Calculated properties

- M-type GdTaO$_4$, bismuth substitutional on tantalum ($\mathrm{Bi_{Ta}}$), 1 of 4 replaced: HSE06 (remark: doubtful: it includes the strain energy of another functional's geometry) substitution energy 8.35 eV
- Cs2PbPdCl6 [Fm-3m], Pt substituting for Pd, 1 in 4: MS2 (remark: doubtful: it includes the strain energy of another functional's geometry) substitution energy 1.09 eV
- Mg2ScSn [P4/mmm], neutral Sn vacancy, 32-atom cell: r2SCAN density of states within about 0.4 eV of the Fermi level 0.453 states/eV per atom
- MnFePtNi$_5$ [Pmmm, orthorhombic], molybdenum substitutional on manganese ($\mathrm{Mo_{Mn}}$), 1 of 4 replaced: PBEsol substitution energy 0.33 eV
- Hf$_2$FeIr$_2$CuGa$_2$ [P$\bar{4}$m2, tetragonal], neutral gallium-on-copper antisite ($\mathrm{Ga_{Cu}}$), 32-site supercell, all Δμ = 0 relative to the elemental phases: PBEsol formation energy 0.42 eV
- Ca$_3$Ga$_4$Si$_2$, (110)-oriented film, film thickness ~8 Å, plane indexed on the ordered lattice, Sr replacing the outermost Ca atoms: r2SCAN work function 3.67 eV
- Au$_4$In$_2$SnSb [Pmm2, orthorhombic]: PBEsol density of states within about 0.4 eV of the Fermi level 0.376 states/eV per atom, highest zone-centre vibration of the computed cell 139.5 cm⁻¹
- NbW$_3$Si$_8$ [P4/mmm, tetragonal], neutral silicon vacancy defect ($\mathrm{Vac_{Si}}$) (site 4 of 4), 48-site supercell, all Δμ = 0 relative to the elemental phases: PET-OMat-S (machine-learned potential) formation energy 2.39 eV